When Rh2InGe3 (Fmm2) is calculated with PET-MAD-S 1.6 (machine-learned potential), the atomic volume is 16.7 Å3/atom.
When Ga3P2As (Cm) (Cm order) is calculated with DFT (PBEsol), the ρ_calc is 4.582 g/cc, the average nearest-neighbor distance is 2.366 Å, the unit cell dimension a is 6.746 Å, the b-axis lattice constant is 11.69 Å, the c is 6.748 Å and the ∠(a, c) of the conventional cell is 109.5 degrees.